Simulation summary

We ran HSE06@PBE on orthorhombic Zn3S2Se (C222) and found that its computed band gap is 1.97 eV.
We ran TPSS on rhombohedral SnSi7 (R3) and found that its computed band gap is 0.00 eV.
We ran GGA-PBE on tetragonal RbLaPb2O6 (P4/mmm) and found that its computed band gap is 0.00 eV.
We ran HSE06@PBE on orthorhombic LiBiI4 (Imma) and found that its computed band gap is 2.35 eV.
When trigonal RhRu2Al3 (P-3m1) (on the lattice of RhNi2Al3) is calculated with GGA-PBE, the computed band gap is 0.00 eV.
We ran rev-vdW-DF2 on orthorhombic WMo3S8 (Pmm2) and found that its computed band gap is 0.84 eV.
We ran HSE06@PBE on orthorhombic RbCaBr2I (Pmma) (on the lattice of CsCaBr2I) and found that its computed band gap is 4.38 eV.
We ran r²SCAN on monoclinic Nb8As3P5 (Cm) (+3% biaxial strain in the (001) plane) and found that its computed band gap is 0.00 eV.